First-principles data

At the r2SCAN+rVV10 level, a gain peak (mostly the Si-H stretch of SiH bonded to three Si; the 3rd highest in wavenumber of 3 such) in the infrared difference spectrum (after less before, reacting groups only, field normal to the surface, 20 cm-1 line width) of the step Si-H* + Ir(acac)3 → Si-Ir(acac)2* + Hacac on 2×1-reconstructed (100) face of silicon with one hydrogen atom chemisorbed on every dimer atom (cell covering 1.2 square nanometres) (remark: not checked against measurements; the product may have lower forms) shows an integrated absorption intensity A gained per cell, as for one IR line of equal height of 12 km/mol.
According to r2SCAN+rVV10, a gain peak (mostly the O-H stretch of hydrogen-bonded OH bonded to two Hf) in the infrared difference spectrum (after less before, reacting groups only, field normal to the surface, 20 cm-1 line width) of the step O-H* + HfCp2Cl2 → O-Hf(C5H5)2Cl* + HCl on hydroxylated monoclinic HfO₂(1̄11) with terminal and bridging OH densities of 2.3 and 2.3 nm⁻² respectively (cell covering 1.3 square nanometres) (remark: not checked against measurements; other bonds also changed, which the equation doesn't show; the product may have lower forms) has an integrated absorption intensity A gained per cell, as for one IR line of equal height of 73 km/mol.